Calculated properties

When an In atom (bonded to 5 O; to 6 O without the defect; 3.03 Å from the defect) at an O vacancy holding one H (charge -1; as H on metal; the missing O was bonded to 3 In and 1 Zn; nearest metals Zn at 1.5 Å, Zn at 1.7 Å, Zn at 1.8 Å, Zn at 2.4 Å and Zn at 3.2 Å) in glassy InGaZnO4 is calculated with DFT (r2SCAN) (remark: such values missed their lab check, which had only other elements; a learned potential made the glass; metals trap two of the electrons, and in HSE06 such forms are almost never as stable as charge +1; includes a lasting rearrangement of the glass), the QCC C_Q for In-115 is -252 MHz and the electric field gradient asymmetry parameter is 0.82.